PET-OMat-S+D3(BJ) (machine-learned potential) gives monoclinic MgTi2P2O10 [No. 14] (+0.75% [010]/[100] shear strain) an energy relative to the unstrained cell of 0.151 meV/atom and a shear stress of 0.536 GPa.
PET-MAD-S 1.6 (machine-learned potential) predicts that a two-dimensional structure of Bi5SbSeTe8 (biaxially strained in plane by -1%) has an energy relative to the unstrained cell of 1.285 meV/atom and a mean in-plane stress, positive in tension of -0.633 N/m.